- FeCoP (P-62m): OFR2 crystal density 7.61 g/cc, density of states at the Fermi level 0.21 per eV per atom
- LaTh3Co8 (P-4m2): DFT (r2SCAN) crystal density 9.66 g/cc, decomposition energy (negative if stable) 59 meV per atom, atomization energy per atom 5.01 eV/atom, density of states at the Fermi level 0.64 per eV per atom
- In2WO3 (P-1): DFT (r2SCAN) crystal density 7.80 g/cc, atomization energy per atom 5.09 eV/atom, density of states at the Fermi level 0.07 per eV per atom
- BaGa2GeTe5 (P21): DFT (r2SCAN) crystal density 5.22 g/cc, decomposition energy (negative if stable) 61 meV per atom, atomization energy per atom 3.24 eV/atom
- Ca5Pm7Tl2Sn2N4 (P2/m): DFT (r2SCAN) crystal density 6.60 g/cc, decomposition energy (negative if stable) 5 meV per atom, density of states at the Fermi level 0.24 per eV per atom
- ScB (I41/amd): DFT (r2SCAN) crystal density 3.15 g/cc, decomposition energy (negative if stable) 163 meV per atom, atomization energy per atom 5.62 eV/atom, density of states at the Fermi level 0.47 per eV per atom
- C11b Al$_{2}$Fe: DFT (r2SCAN) crystal density 4.81 g/cc, atomization energy per atom 4.21 eV/atom, density of states at the Fermi level 0.007 per eV per atom
- VGe (#221), no spin: DFT (r2SCAN) crystal density 7.30 g/cc, atomization energy per atom 4.20 eV/atom, density of states at the Fermi level 1.061 per eV per atom
- Al$_{3}$CuO$_{6}$ (#164): DFT (r2SCAN) crystal density 4.34 g/cc, decomposition energy (negative if stable) 99 meV per atom, atomization energy per atom 5.71 eV/atom
- Bi$_{3}$Ni$_{3}$Ti$_{2}$ (#9): r2SCAN+rVV10 crystal density 9.39 g/cc, decomposition energy (negative if stable) 68 meV per atom, atomization energy per atom 4.27 eV/atom, density of states at the Fermi level 0.50 per eV per atom
- AlMg$_{2}$BO$_{4}$F$_{2}$ (#62): DFT (r2SCAN) crystal density 3.48 g/cc, decomposition energy (negative if stable) 55 meV per atom, atomization energy per atom 5.85 eV/atom
- PbPtTi (#216): DFT (r2SCAN) crystal density 11.99 g/cc, decomposition energy (negative if stable) 55 meV per atom, atomization energy per atom 5.00 eV/atom
- HfGa$_{2}$ZnS$_{6}$ (#2): r2SCAN+rVV10 crystal density 4.56 g/cc, decomposition energy (negative if stable) 47 meV per atom, atomization energy per atom 4.41 eV/atom
- Mg$_{2}$Gd$_{2}$O$_{5}$ (#164): DFT (r2SCAN) crystal density 6.30 g/cc, decomposition energy (negative if stable) 70 meV per atom, atomization energy per atom 6.17 eV/atom
- Ca2TaTe4 (P1): DFT (r2SCAN) crystal density 5.84 g/cc, decomposition energy (negative if stable) 44 meV per atom, atomization energy per atom 4.27 eV/atom, density of states at the Fermi level 0.14 per eV per atom
- Zr$_{3}$PbO$_{2}$ (#12): r2SCAN+rVV10 crystal density 8.45 g/cc, decomposition energy (negative if stable) 53 meV per atom, atomization energy per atom 6.52 eV/atom, density of states at the Fermi level 0.19 per eV per atom
- Hg$_{2}$Cu$_{2}$SiSe$_{5}$ (#5): r2SCAN+rVV10 crystal density 6.72 g/cc, decomposition energy (negative if stable) 33 meV per atom, atomization energy per atom 3.10 eV/atom
- Mo4Ir5Ge (P21/m): DFT (r2SCAN) crystal density 15.95 g/cc, decomposition energy (negative if stable) 79 meV per atom, atomization energy per atom 6.47 eV/atom, density of states at the Fermi level 0.64 per eV per atom
- CuWSi$_{2}$ (#4): DFT (r2SCAN) crystal density 9.35 g/cc, decomposition energy (negative if stable) 249 meV per atom, atomization energy per atom 5.28 eV/atom, density of states at the Fermi level 0.41 per eV per atom
- V3Ga2N (P4132): DFT (r2SCAN) crystal density 7.22 g/cc, atomization energy per atom 4.77 eV/atom, density of states at the Fermi level 0.454 per eV per atom [experiment: density = 7.01 g/cm³ (cubic, calculated from lattice parameter)]
- RhMnBiSe$_{4}$ (#14): r2SCAN+rVV10 crystal density 7.38 g/cc, decomposition energy (negative if stable) 72 meV per atom, atomization energy per atom 3.78 eV/atom
- NbInF$_{8}$ (#18): r2SCAN+rVV10 crystal density 4.35 g/cc, decomposition energy (negative if stable) 4 meV per atom, atomization energy per atom 4.80 eV/atom
- In$_{2}$Co$_{2}$Si$_{3}$ (#164): DFT (r2SCAN) crystal density 6.36 g/cc, decomposition energy (negative if stable) 57 meV per atom, density of states at the Fermi level 0.34 per eV per atom
- Mo$_{3}$Ta$_{3}$C (#11): DFT (r2SCAN) crystal density 13.11 g/cc, decomposition energy (negative if stable) 82 meV per atom
- Pb$_{2}$F$_{3}$ (#29): r2SCAN+rVV10 crystal density 8.48 g/cc, decomposition energy (negative if stable) 36 meV per atom, atomization energy per atom 4.07 eV/atom, density of states at the Fermi level 0.05 per eV per atom
- VFeO$_{4}$ (#82): r2SCAN+U crystal density 2.17 g/cc [experiment: VFeO4 (phase not stated): density = 3.65 g/cm³ (crystalline phase)]
- PIO$_{4}$ (#82): DFT (r2SCAN) crystal density 4.40 g/cc, decomposition energy (negative if stable) 28 meV per atom, atomization energy per atom 4.01 eV/atom
- Cr$_{3}$La (#139): DFT (r2SCAN) crystal density 5.95 g/cc, decomposition energy (negative if stable) 86 meV per atom, atomization energy per atom 3.51 eV/atom, density of states at the Fermi level 0.41 per eV per atom
- FeMn$_{2}$MoSm$_{2}$Ge$_{4}$ (#115): DFT (r2SCAN) crystal density 7.71 g/cc, density of states at the Fermi level 0.263 per eV per atom
- Nb$_{2}$CaS$_{6}$ (#1): DFT (r2SCAN) crystal density 3.53 g/cc, decomposition energy (negative if stable) 105 meV per atom, atomization energy per atom 4.90 eV/atom, density of states at the Fermi level 0.45 per eV per atom
- Ga$_{2}$Pd$_{3}$O$_{6}$ (#12): DFT (r2SCAN) crystal density 6.82 g/cc, atomization energy per atom 4.38 eV/atom
- Bi$_{2}$Ag$_{2}$O$_{3}$ (#2): r2SCAN+rVV10 crystal density 9.23 g/cc, decomposition energy (negative if stable) 75 meV per atom, atomization energy per atom 3.74 eV/atom, density of states at the Fermi level 0.09 per eV per atom